DFT results

[GGA-PBEsol] rhombohedral ordered Sn0.4Ge0.2Si0.4 [R-3m]: volume = 26 Å³/atom